Calculated properties

[LDA] ordered Hg₀.₂₅Mg₀.₂₅Zn₀.₅Se₀.₂₅Te₀.₇₅ [Pm, No. 6] (remark: doubtful: it includes the strain energy of another functional's geometry): energy of mixing from HgZn3SeTe3 and HgMg3SeTe3 in the Amm2 structure = 18.17 meV/atom